DFT results

RPBE on rescaled r2SCAN geometries gives I at a vacancy trap on the Ni sublattice of nickel monoaluminide (Pm-3m, #221) (I next to 8 Al and 6 Ni) (remark: not checked against measurements; the lowest interstitial has a host atom off its site, which may take a high barrier to reach; the small cell strains the interstitial, raising its energy) an interstitial I–vacancy binding energy without zero-point correction (positive = attractive) of 3.81 eV and an energy released when the vacancy captures an interstitial I atom (positive if exothermic, with r²SCAN zero-point correction) of 3.81 eV.
r2SCAN+rVV10 on rescaled r2SCAN geometries gives I trapped at a vacancy of Si in TiSi (Pnma) (I next to 7 Ti and 3 Si) (remark: not checked against measurements; the lowest interstitial has a host atom off its site, which may take a high barrier to reach; in the undisturbed crystal it would dissolve less, bind to vacancies much more strongly and perhaps move faster; the small cell strains the interstitial, raising its energy) an interstitial I–vacancy binding energy without zero-point correction (positive = attractive) of 6.79 eV and an energy released when the vacancy captures an interstitial I atom (positive if exothermic, with r²SCAN zero-point correction) of 6.79 eV.
r2SCAN predicts that I at a vacancy trap on the Os sublattice of Al1 Os1 (Pm-3m, #221) (I next to 8 Al and 6 Os) (remark: not checked against measurements; the lowest interstitial has a host atom off its site, which may take a high barrier to reach; the small cell strains the interstitial, raising its energy) has an interstitial I–vacancy binding energy without zero-point correction (positive = attractive) of 7.46 eV and an Eb of interstitial I to the vacancy (with ZPE, Eb > 0 for attraction) of 7.47 eV.